Computed values

Crystal, Symmetry, Case, Functional, Remark, Result
LuFeNO, P4/mmm, -, r2SCAN, -, largest local magnetic moment (spin contribution) 3.512 Bohr magnetons
barium aluminum tantalate, Fm3̄m, -, HSE06, -, theoretical band gap 5.2 eV
SrCa₃Pt₄Ga₂, C2, -, r2SCAN+SOC, -, heat of formation -1.0 eV per atom
A15 V₃Ir, Pm3̄n, -, r2SCAN+D3(BJ), -, N(E) within ~0.2 eV of E_F 0.511 states/eV per atom
ordered Rb₀.₆Li₀.₄I, Immm, -, LDA, doubtful, hole effective mass (harmonic mean over directions) 0.758 mₑ
BaCuSi2P3, P21/m, -, AM05, -, heat of formation -0.5 eV per atom
indium(III) telluride, R3̄c, -, r2SCAN, -, N(E) within ~0.2 eV of E_F 0.117 states/eV per atom
CaZn2As2, P-3m1, -2% biaxial strain in the (0001) plane, PET-OMAD-S (machine-learned potential), -, average lattice thermal conductivity at 300 K 4.426 W/(m K); lattice thermal conductivity perpendicular to the c axis at 300 K 4.918 W/(m K); c-axis κ_lat at 300 K 3.444 W/(m K); orientation-averaged phonon thermal conductivity at 300 K for isotopically pure material 4.470 W/(m K)
Sr₃BeN₂O, P4/mmm, -, r2SCAN, -, theoretical lowest direct band-gap energy E_dir 1.574 eV
tetragonal scheelite bismuth vanadate, -, (110) in-plane biaxial strain of -1.5%, optB88-vdW, -, theoretical band gap 2.2 eV
GaAlO₃, P2₁/m, -, MACE-MPA-0 (machine-learned potential), without LO-TO splitting, highest optical phonon frequency at Γ 784 cm-1
ordered Ga₀.₅Al₀.₅P, P4̄m2, -, AM05, -, heat of formation -0.5 eV per atom
La2InAl, P4/mmm, -, HSE06, -, atomic volume 29 Å^3/atom
LiVN₂, I4̄2d, -, HSE06, -, electron effective mass 0.58 mₑ
Cu₄S₃O, I4̄2m, at p = 2.5 GPa, PBEsol+DMFT, -, theoretical band gap 0.0 eV
AuAlS₂, P2/c, "ε = +2.25% along [001], all other strain components zero", PET-OMat-S+D3(BJ) (machine-learned potential), without LO-TO splitting, highest optical phonon frequency at Γ 431 cm-1
PbCdSnS₃, P3m1, (0001) in-plane biaxial strain of +1.5%, HISS, -, softest optical mode frequency at q = 0 (negative if unstable) -49.21 cm-1
HfPtZn₂, Fm3̄m, -, HSE06, -, heat of formation -0.5 eV per atom
potassium germyl, R3m, -, PET-OMAD-S (machine-learned potential), -, softest optical mode frequency at q = 0 (negative if unstable) 38.33 cm-1
Rh₃Ag₂Sb, P3̄m1, (0001) in-plane biaxial strain of +2.4%, PBEsol, without LO-TO splitting, highest optical phonon frequency at Γ 225 cm-1
GaAlB2Sb4, Pmm2, +2% biaxial strain in the (001) plane, PET-OMat-S (machine-learned potential), -, atomic volume 25 Å^3/atom
PdNiP, P6̄2m, -, rMS-RPBEl, -, atomic volume 12 Å^3/atom
SrMgZn4, P6/mmm, -, HSE06, -, bulk modulus K 46 GPa
RbBa₂TaO₅, Immm, -, r2SCAN, -, first-shell Ba bond distance (max.) 2.751 Å
WMoVC₃, P6̄, -, vdW-DF3-opt2, -, atomic volume 10 Å^3/atom
MgPt₂Ga, P4/mmm, -, PBEsol, -, heat of formation -0.8 eV per atom
Mg2Zn4TeSSe4, C2/m, on the lattice of Mg2Cd4TeSSe4, PET-MAD-S 1.6 (machine-learned potential), without LO-TO splitting, highest optical phonon frequency at Γ 248 cm-1
ordered Cd₀.₈Hg₀.₂Te, R3m, +4.5% shear deformation between [112̄0] and [0001], PBEsol, -, softest optical mode frequency at q = 0 (negative if unstable) 17.40 cm-1
RbKSb₂F₈, C2, -, PBEsol, -, heat of formation -2.5 eV per atom
Sn3TiS2Se3, P3m1, -, rVV10, -, theoretical band gap 0.0 eV
BaSrSc₂Se₆, Cm, -, HSE06, -, theoretical lowest direct band-gap energy E_dir 2.683 eV
CdHg₂ZnTe₄, R3m, -, PET-OMAD-S (machine-learned potential), -, Hill shear modulus 13.58 GPa; E_Hill 36.78 GPa; elastic tensor component C11 63.68 GPa; elastic tensor component C12 32.60 GPa; elastic tensor component C13 28.36 GPa; elastic tensor component C33 72.42 GPa